First-principles data

## Au₂SbTe (R3̄m, no. 166)
GGA-PBEsol results
Debye temperature ΘD from the average sound velocity: 159.2 K

## ZrPt₄Pd (Cmcm, no. 63)
GGA-PBEsol results
Debye temperature ΘD from the average sound velocity: 313.6 K